Simulation summary

Crystal	Space group	Case	Theory	Remark	Result
Mg3Sb2	P-3m1	at 2 GPa	PBE0@PBE	-	calculated minimum direct band gap 2.413 eV
cubic perovskite CsGeBr3	-	fixed CsCdBr3 cell	PBE+D3(BJ)+SOC	doubtful: the gap is so narrow that the bands may be inverted	harmonic average of the effective mass of holes over crystal directions 0.039 m₀